Simulation summary

BHF2 on Mo(321) by detailed balance with unit sticking on RPBE//rev-vdW-DF2 (remark: the same calculation in rev-vdW-DF2 missed its lab check on binding energies) -> log10 k_des(200 °C) in s⁻¹ 11.2, log10 k_des(300 °C) in s⁻¹ 12.1, log10 k_des(400 °C) in s⁻¹ 12.7